Computed values

Formula & Space group & Method & Lowest optical-branch frequency at the BZ center (negative for an imaginary mode) [1/cm] \\
\hline
NaNbSe3 & R-3, #148 & r2SCAN meta-GGA & 38.00 \\
NbCu5 & Cmmm, #65 & HSE06 hybrid DFT & -35.86 \\
Li2LaBiTe4 & P2/m, #10 & PET-MAD-S 1.6 (machine-learned potential) & -29.50 \\
Sc2AuIn & P4/mmm, #123 & PET-OMat-S (machine-learned potential) & 66.49 \\